DFT results

According to r²SCAN+rVV10, a surface Zn atom (bonded to 4 O; 1.3 Å below the adsorbate-free surface's top heavy atom; one of 2 alike) beside the adsorbed product of the step OH* + H2S → SH* + H2O on hydroxylated wurtzite ZnO(0001) (5.6 bridging OH/nm²) (at a coverage of 0.92/nm²) (remark: the slab has an unscreened polarization field; the product may have lower forms) has a shortest Zn–O bond of 1.96 Å and a maximum Zn–O bond length of 2.08 Å.